Calculated properties

Q: What does r2SCAN+rVV10 give for cation-codoped polar orthorhombic Hf0.5Zr0.5O2 containing Al (6.25% of cation sites) and Ta (6.25% of cation sites) (single-domain (001) epitaxial film at 0% in-plane biaxial strain, single Hf14Zr14Al2Ta2O64 SQS, 1 ∥ long axis, 3 ∥ polarization defined relative to the fluorite phase)?
A: The clamped-ion piezoelectric constant e33 is 0.60 C/m², the internal-strain part of the piezoelectric constant e33 is -2.24 C/m² and the clamped-ion elastic constant C33 is 450 GPa.

Q: What does r2SCAN+rVV10 give for sodium- and boron-codoped wurtzite ZnO, with 25% and 25% of cation sites occupied, respectively (cell and ions relaxed to zero stress, one Zn24Na12B12O48 SQS cell, single ferroelectric domain)?
A: The clamped-ion piezoelectric constant e33 is -0.39 C/m², the internal-strain part of the piezoelectric constant e33 is 1.44 C/m² and the clamped-ion elastic constant C33 is 292 GPa.